Simulation summary

- Ni20Be3B6 (Fm-3m), substrate: Si(001): DFT-r2SCAN epitaxial strain on Si(001) (best simple match) 6.3 %, ε_misfit on Si(001) (best match with symmetry retained) 6.3 %, ε_misfit for the best simple lattice match to Si(001) without symmetry breaking 6.3 %
- Sr2CoSbO6 (Cmc21): DFT-r2SCAN calculated smallest direct gap 1.87 eV
- TlAlTe2 (C2/m): DFT-HSE06 calculated band gap Eg 0.95 eV
- rock-salt NiH: DFT-PBEsol crystallographic density Dx 8.02 g cm⁻³, electronic DOS g(EF) 0.38 per eV per atom
- Ba2MnSbO6 (I4/mmm): r2SCAN+U highest magnetic moment on any atom 3.39 μ_B, magnetization 0.35 T, magnetic energy difference ΔE = E_other − EFM (lowest-energy other order) 13 meV per magnetic atom
- EuNiGa4 (Cmcm): DFT-r2SCAN bulk modulus 78 GPa
- ikaite (CaCO3·6H2O): r2SCAN+rVV10 magnetic moment 0.00 μB/atom
- Cr5GaGe2 (I4/mcm), spin polarization neglected: DFT-r2SCAN E_f 0.18 eV atom⁻¹
- CsTlAgF6 (I-4m2): DFT-r2SCAN mean atomic volume 19.4 Å³/atom
- HfTaRh4B4 (P1): DFT-r2SCAN bulk modulus 264 GPa
- Mg3BiSb (P3m1): HSE06+D3 calculated smallest direct gap 1.26 eV, crystallographic density Dx 5.31 g cm⁻³, formation energy with respect to competing phases 2 meV/atom
- AlAsO4 (I-4): DFT-HSE06 calculated smallest direct gap 6.59 eV, crystallographic density Dx 2.73 g cm⁻³, formation energy with respect to competing phases -123 meV/atom [experiment: AlAsO4 (trigonal, P3121): density 3.359 g/cm³]